Calculated properties

[PBE+U] SrMnZnF6 (strontium manganese zinc fluoride) (P-31c): mean atomic volume = 15.4 Å³ per atom